Calculated properties

Crystal & System & Method & Result \\
\hline
Ag in place of one Rh atom 3.7 Å below the Rh(100) surface & - & rev-vdW-DF2 & height of Ag above the clean surface's top atoms -3.73 Å; displacement of Ag from the lattice site 0.01 Å; distance from Ag to the nearest Rh 2.74 Å; Bader charge of Ag 0.02 e; largest displacement of a host atom 0.06 Å \\
Ag in place of one Mo atom 1.5 Å below the Si-terminated Mo3Si(110) surface & Ag relaxes off the site & rev-vdW-DF2 & height of Ag above the clean surface's top atoms 0.24 Å; displacement of Ag from the lattice site 1.77 Å; distance from Ag to the nearest Si 2.39 Å; distance from Ag to the nearest Mo 2.88 Å; Bader charge of Ag -0.44 e; largest displacement of a host atom 0.21 Å \\
Ag in place of one Pt atom 1.0 Å below the Si-terminated PtSi(011) surface & axes b < a < c, Ag relaxes off the site & rev-vdW-DF2 & height of Ag above the clean surface's top atoms 0.18 Å; displacement of Ag from the lattice site 1.29 Å; distance from Ag to the nearest Si 2.60 Å; distance from Ag to the nearest Pt 2.87 Å; Bader charge of Ag 0.02 e; largest displacement of a host atom 0.38 Å \\
Ag_Co defect 0.1 Å beneath the Co/Si-terminated (100) surface of CoSi & - & rev-vdW-DF2 & height of Ag above the clean surface's top atoms 0.49 Å; displacement of Ag from the lattice site 0.55 Å; distance from Ag to the nearest Si 2.51 Å; distance from Ag to the nearest Co 2.82 Å; Bader charge of Ag -0.18 e; largest displacement of a host atom 0.17 Å \\
Ag replacing one Rh atom at a depth of 3.3 Å in Si-terminated RhSi(011) (MnP structure) & b < a < c setting & rev-vdW-DF2 & height of Ag above the clean surface's top atoms -3.21 Å; displacement of Ag from the lattice site 0.11 Å; distance from Ag to the nearest Si 2.53 Å; distance from Ag to the nearest Rh 2.81 Å; Bader charge of Ag -0.25 e; largest displacement of a host atom 0.23 Å \\
Ag in place of one Si atom in the top plane of the Si-terminated NiSi2(111) surface & - & rev-vdW-DF2 & height of Ag above the clean surface's top atoms 0.40 Å; displacement of Ag from the lattice site 0.40 Å; distance from Ag to the nearest Ni 2.58 Å; distance from Ag to the nearest Si 2.83 Å; Bader charge of Ag 0.00 e; largest displacement of a host atom 0.10 Å \\
silver replacing one aluminum atom in the outermost layer of the (110) surface of NiAl terminated by aluminum and nickel & - & rev-vdW-DF2 & height of Ag above the clean surface's top atoms 0.17 Å; displacement of Ag from the lattice site 0.17 Å; distance from Ag to the nearest Ni 2.63 Å; distance from Ag to the nearest Al 2.87 Å; Bader charge of Ag -0.24 e; largest displacement of a host atom 0.14 Å \\
Si-terminated tetragonal MoSi₂(112) surface with one Si atom at 4.4 Å depth replaced by Ag & - & rev-vdW-DF2 & height of Ag above the clean surface's top atoms -4.29 Å; displacement of Ag from the lattice site 0.09 Å; distance from Ag to the nearest Si 2.59 Å; distance from Ag to the nearest Mo 2.71 Å; Bader charge of Ag -0.41 e; largest displacement of a host atom 0.17 Å \\
substitutional Ag at a lattice site 4.0 Å below the ferromagnetic Co(0001) surface & - & rev-vdW-DF2 & height of Ag above the clean surface's top atoms -3.91 Å; displacement of Ag from the lattice site 0.06 Å; distance from Ag to the nearest Co 2.53 Å; Bader charge of Ag -0.28 e; change in the slab's magnetic moment -1.6 μB; largest displacement of a host atom 0.13 Å \\
Ag in place of one Al atom 5.8 Å below the Al-terminated RuAl(100) surface & - & rev-vdW-DF2 & height of Ag above the clean surface's top atoms -5.77 Å; displacement of Ag from the lattice site 0.02 Å; distance from Ag to the nearest Ru 2.63 Å; distance from Ag to the nearest Al 2.98 Å; Bader charge of Ag -0.19 e; largest displacement of a host atom 0.06 Å \\
Ag-substituted Pd(111) (one host atom replaced in the top layer) & - & rev-vdW-DF2 & height of Ag above the clean surface's top atoms 0.17 Å; displacement of Ag from the lattice site 0.17 Å; distance from Ag to the nearest Pd 2.78 Å; Bader charge of Ag 0.10 e; largest displacement of a host atom 0.03 Å \\
Ag in place of one Mo atom 0.7 Å below the stepped Mo(321) surface & - & rev-vdW-DF2 & height of Ag above the clean surface's top atoms -0.30 Å; displacement of Ag from the lattice site 0.46 Å; distance from Ag to the nearest Mo 2.81 Å; Bader charge of Ag -0.45 e; largest displacement of a host atom 0.16 Å \\